aqueous-phase scission of the germanium–silicon bond in GeH(GeH3)2-SiH3 (a molecular model for SiGe) by the F⁻ ion (reactants plus 3 explicit H2O, etchant conc. 1 M, direct non-adduct route) was studied in ωB97M-V/SMD//B3LYP-D4 (remark: this method missed its lab check; ωB97M-V's barriers for Ge and SiGe are far above those from measured etch rates), where its Gibbs energy barrier at 25 °C (largest rise from the reactants or any minimum reached first) equals 174.5 kJ/mol, its log10 of the Eyring rate per bond in s⁻¹ (25 °C, 1 mol/L of etchant) equals -17.8 and its log10 of the second-order Eyring rate constant per bond in L mol⁻¹ s⁻¹ (25 °C, dilute limit) equals -17.8.